First-principles data

ordered Ti$_{3}$In$_{0.5}$Ga$_{0.5}$N [#225] / PET-OMAD-S (machine-learned potential) / ΔH$_{f}$: -1.04 eV per atom
CuLaSi$_{2}$ [#166] / vdW-DF3-opt1 (remark: doubtful: it includes the strain energy of another functional's geometry) / ΔH$_{f}$: -0.49 eV per atom
GaZnYMg [#216] / HSE06 / ΔH$_{f}$: -0.42 eV per atom
Sn$_{2}$Pb$_{3}$HgTe$_{6}$ [#12] / PBEsol / ΔH$_{f}$: -0.28 eV per atom